First-principles data

Compound & Case & Functional & avg. no. of bonds to substrate [per molecule] & Average adsorbate–substrate bond length d(O–Ni) [Å] \\
\hline
bare Ni(111) & ordered monolayer of C6H6O (R-OH → RO* + ½ H2, R = phenyl), 4.81 molecules per nm², 2 per cell & rev-vdW-DF2 & 3 & 2.00 \\